Zn incorporated on the Si sublattice where Si-terminated CoSi2(111) meets Ta-terminated WC-type TaN(0001) in a coincidence lattice, substitution at the most open Si site, coverage one solute per 0.86 nm², 7 and 12 surface cells matched, relative rotation 10.9°, TaN strained -2.2% and -2.2% | r2SCAN meta-GGA (remark: not checked against measurements; an idealized interface, with no sites tried inside the TaN) | E_seg vs. substitutional solute in bulk CoSi2 (E_seg < 0: segregation favored) 0.35 eV